crystal & system & theory & remark & magnetic moment of the Ni solute [Bohr magnetons] \\
\hline
Ni at the Σ11 (113)[1-10] symmetric tilt grain boundary in fcc Rh & substituting for Rh, 1.19 solute atoms per nm² & LDA & the functionals differ on the solute's moment & 0.00 \\